Mo(CO)6 adsorbed on a full inhibitor layer of 2,2,6,6-tetramethyl-3,5-heptanedione (enol) (bound by Hthd → C11H19O2* + ½ H2; 1.7 per nm²), less one molecule per cell, on bare TiN(100) slab (1.78 nm² cell) was studied in r2SCAN+rVV10 (remark: its electronic state is in doubt), where its minimum O(molecule)–Ti(surface) distance equals 2.12 Å, its minimum C(molecule)–Ti(surface) distance equals 2.12 Å, its precursor Mo height above the top non-hydrogen atom of the undisturbed layer equals -2.0 Å and its Bader charge of the adsorbate equals -1.42 e.